Simulation summary

We ran HSE06 on antimony substituting for aluminum (SbAl) in sapphire (alumina) (charge -1, spin 1/2, about C3 symmetry, nucleus: Al with 6 O at 1.90 to 1.94 Å, 3.13 Å from the atom with the most spin) and found that its quadrupole coupling constant CQ(²⁷Al) is 1.90 MHz, its η is 0.00, its local spin population from Voronoi analysis is 0.000 electrons, its s-orbital spin population in the atom's PAW sphere is -0.001 electrons, its p-orbital spin population in the atom's PAW sphere is -0.001 electrons and its d-orbital spin population in the atom's PAW sphere is -0.001 electrons. When Al on N's site in wurtzite AlN [P63mc] (charge 0, spin 1, about C3v symmetry, nucleus: Al with 3 N at 1.86 to 1.87 Å and 1 Al at 2.32 Å, 2.32 Å from the atom with the most spin, mean of 3 alike) is calculated with PBEsol on HSE06 geometries, the quadrupole coupling constant CQ(²⁷Al) is 5.55 MHz and the local spin population from Voronoi analysis is 0.207 electrons.